Simulation summary

| crystal | symmetry | theory | result |
|---|---|---|---|
| YInF4 | C2/c | r2SCAN | hole mass (harmonic mean over directions) 1.208 m_e |
| NaAlVO4 | I-4 | TM | net magnetic moment 0.14 μB per atom |